Computed values

CoCl (No. 194), double counting: following, kelvin: 600 by PBEsol+DMFT at 600 K, paramagnetic -> gap in the paramagnetic DMFT spectral function 2.3 eV, largest long-time local moment (z component, paramagnetic DMFT) 1.9 Bohr magnetons, highest DMFT-calculated instantaneous local moment along the quantization axis 1.97 Bohr magnetons